With G0W0@ωB97X-D3(BJ)//ωB97X-D3(BJ), we obtain for gaseous GeCl2(OMe) (name: dichloro(methoxo)germanium) (remark: not checked against measurements) a vertical ionization energy from occupied level 19 (counted from the HOMO, degenerate levels as one) of 22.9 eV, a vertical ionization energy from occupied level 20 (counted from the HOMO, degenerate levels as one) of 25.0 eV, a vertical ionization energy from occupied level 21 (counted from the HOMO, degenerate levels as one) of 25.6 eV and a vertical ionization energy from occupied level 22 (counted from the HOMO, degenerate levels as one) of 31.3 eV. Calculations on gaseous NiO(OH) (name: hydroxooxonickel) with G0W0@ωB97X-D3(BJ)//ωB97X-D3(BJ) (remark: not checked against measurements) yield a vertical ionization energy from occupied level 19 (counted from the HOMO, degenerate levels as one) of 27.7 eV and a vertical ionization energy from occupied level 20 (counted from the HOMO, degenerate levels as one) of 30.2 eV. Calculations on gaseous Pd(OH)(hfac) (name: (hexafluoroacetylacetonato)(hydroxo)palladium) with G0W0@ωB97X-D3(BJ)//ωB97X-D3(BJ) (remark: not checked against measurements) yield a vertical ionization energy from occupied level 19 (counted from the HOMO, degenerate levels as one) of 19.0 eV, a vertical ionization energy from occupied level 20 (counted from the HOMO, degenerate levels as one) of 20.8 eV, a vertical ionization energy from occupied level 21 (counted from the HOMO, degenerate levels as one) of 21.4 eV, a vertical ionization energy from occupied level 22 (counted from the HOMO, degenerate levels as one) of 22.5 eV, a vertical ionization energy from occupied level 23 (counted from the HOMO, degenerate levels as one) of 24.1 eV and a vertical ionization energy from occupied level 24 (counted from the HOMO, degenerate levels as one) of 25.0 eV. With G0W0@ωB97X-D3(BJ)//ωB97X-D3(BJ), we obtain for gaseous ZrCl3(NEt2) (name: trichloro(diethylamido)zirconium) (remark: not checked against measurements) a vertical ionization energy from occupied level 19 (counted from the HOMO, degenerate levels as one) of 38.0 eV. Calculations on gaseous GeCl3(OtBu) (name: (tert-butoxy)trichlorogermane) with G0W0@ωB97X-D3(BJ)//ωB97X-D3(BJ) (remark: not checked against measurements) yield a vertical ionization energy from occupied level 19 (counted from the HOMO, degenerate levels as one) of 22.9 eV, a vertical ionization energy from occupied level 20 (counted from the HOMO, degenerate levels as one) of 25.2 eV, a vertical ionization energy from occupied level 21 (counted from the HOMO, degenerate levels as one) of 25.4 eV, a vertical ionization energy from occupied level 22 (counted from the HOMO, degenerate levels as one) of 26.4 eV and a vertical ionization energy from occupied level 23 (counted from the HOMO, degenerate levels as one) of 31.2 eV. With G0W0@ωB97X-D3(BJ)//ωB97X-D3(BJ), we obtain for gaseous CoCp(C2Me2) (name: (2-butyne)(cyclopentadienyl)cobalt) (remark: not checked against measurements; a ground state's spin is unsure) a vertical ionization energy from occupied level 19 (counted from the HOMO, degenerate levels as one) of 13.2 eV, a vertical ionization energy from occupied level 20 (counted from the HOMO, degenerate levels as one) of 13.3 eV, a vertical ionization energy from occupied level 21 (counted from the HOMO, degenerate levels as one) of 13.4 eV, a vertical ionization energy from occupied level 22 (counted from the HOMO, degenerate levels as one) of 13.4 eV, a vertical ionization energy from occupied level 23 (counted from the HOMO, degenerate levels as one) of 14.5 eV and a vertical ionization energy from occupied level 24 (counted from the HOMO, degenerate levels as one) of 14.8 eV. Calculations on gaseous ScCl2(NEtMe) (name: dichloro(ethylmethylamido)scandium) with G0W0@ωB97X-D3(BJ)//ωB97X-D3(BJ) (remark: not checked against measurements) yield a vertical ionization energy from occupied level 19 (counted from the HOMO, degenerate levels as one) of 27.6 eV and a vertical ionization energy from occupied level 20 (counted from the HOMO, degenerate levels as one) of 39.4 eV. Calculations on gaseous HfCl4(py) (name: tetrachloro(pyridine)hafnium) with G0W0@ωB97X-D3(BJ)//ωB97X-D3(BJ) (remark: not checked against measurements) yield a vertical ionization energy from occupied level 19 (counted from the HOMO, degenerate levels as one) of 18.9 eV, a vertical ionization energy from occupied level 20 (counted from the HOMO, degenerate levels as one) of 21.7 eV, a vertical ionization energy from occupied level 21 (counted from the HOMO, degenerate levels as one) of 23.9 eV, a vertical ionization energy from occupied level 22 (counted from the HOMO, degenerate levels as one) of 24.2 eV, a vertical ionization energy from occupied level 23 (counted from the HOMO, degenerate levels as one) of 24.4 eV and a vertical ionization energy from occupied level 24 (counted from the HOMO, degenerate levels as one) of 25.3 eV. Calculations on gaseous MnCp(CO)2(PH3) (name: dicarbonyl(cyclopentadienyl)(phosphine)manganese) with G0W0@ωB97X-D3(BJ)//ωB97X-D3(BJ) (remark: not checked against measurements) yield a vertical ionization energy from occupied level 19 (counted from the HOMO, degenerate levels as one) of 18.2 eV, a vertical ionization energy from occupied level 20 (counted from the HOMO, degenerate levels as one) of 21.5 eV, a vertical ionization energy from occupied level 21 (counted from the HOMO, degenerate levels as one) of 22.8 eV, a vertical ionization energy from occupied level 22 (counted from the HOMO, degenerate levels as one) of 27.2 eV and a vertical ionization energy from occupied level 23 (counted from the HOMO, degenerate levels as one) of 33.5 eV. Calculations on gaseous Co(C2Me2)(CO)2(NO) (name: (2-butyne)dicarbonyl(nitrosyl)cobalt) with G0W0@ωB97X-D3(BJ)//ωB97X-D3(BJ) (remark: not checked against measurements; spin-contaminated) yield a vertical ionization energy from occupied level 19 (counted from the HOMO, degenerate levels as one) of 15.2 eV, a vertical ionization energy from occupied level 20 (counted from the HOMO, degenerate levels as one) of 15.4 eV, a vertical ionization energy from occupied level 21 (counted from the HOMO, degenerate levels as one) of 15.7 eV, a vertical ionization energy from occupied level 22 (counted from the HOMO, degenerate levels as one) of 15.9 eV, a vertical ionization energy from occupied level 23 (counted from the HOMO, degenerate levels as one) of 16.1 eV and a vertical ionization energy from occupied level 24 (counted from the HOMO, degenerate levels as one) of 16.3 eV. With G0W0@ωB97X-D3(BJ)//ωB97X-D3(BJ), we obtain for gaseous CoCl2(py) (name: dichloro(pyridine)cobalt) (remark: not checked against measurements) a vertical ionization energy from occupied level 19 (counted from the HOMO, degenerate levels as one) of 12.9 eV, a vertical ionization energy from occupied level 20 (counted from the HOMO, degenerate levels as one) of 13.4 eV, a vertical ionization energy from occupied level 21 (counted from the HOMO, degenerate levels as one) of 13.9 eV, a vertical ionization energy from occupied level 22 (counted from the HOMO, degenerate levels as one) of 14.1 eV, a vertical ionization energy from occupied level 23 (counted from the HOMO, degenerate levels as one) of 14.1 eV and a vertical ionization energy from occupied level 24 (counted from the HOMO, degenerate levels as one) of 14.5 eV. With G0W0@ωB97X-D3(BJ)//ωB97X-D3(BJ), we obtain for gaseous Nb(NtBu)(OH) (name: (tert-butylimido)(hydroxo)niobium) (remark: not checked against measurements; a ground state's spin is unsure) a vertical ionization energy from occupied level 19 (counted from the HOMO, degenerate levels as one) of 29.6 eV and a vertical ionization energy from occupied level 20 (counted from the HOMO, degenerate levels as one) of 39.0 eV. Calculations on gaseous Ru(CO)(PMe3) (name: carbonyl(trimethylphosphine)ruthenium) with G0W0@ωB97X-D3(BJ)//ωB97X-D3(BJ) (remark: not checked against measurements; a ground state's spin is unsure) yield a vertical ionization energy from occupied level 19 (counted from the HOMO, degenerate levels as one) of 32.2 eV. With G0W0@ωB97X-D3(BJ)//ωB97X-D3(BJ), we obtain for gaseous Mo(C2Me2)(CO)4 (name: (2-butyne)tetracarbonylmolybdenum) (remark: not checked against measurements) a vertical ionization energy from occupied level 19 (counted from the HOMO, degenerate levels as one) of 22.0 eV, a vertical ionization energy from occupied level 20 (counted from the HOMO, degenerate levels as one) of 23.8 eV, a vertical ionization energy from occupied level 21 (counted from the HOMO, degenerate levels as one) of 25.2 eV, a vertical ionization energy from occupied level 22 (counted from the HOMO, degenerate levels as one) of 34.0 eV and a vertical ionization energy from occupied level 23 (counted from the HOMO, degenerate levels as one) of 34.7 eV.